DFT results

r2SCAN+rVV10 run on CrGa2Ir (Fm-3m), Al_Ga center, 1 in 16 finished: N(E) within ~0.4 eV of EF = 0.373 states/eV per atom, degree of spin polarisation around EF = 55.49 %, total magnetic moment per cell = 26.53 μ_B, maximum site-projected spin moment = 3.372 μ_B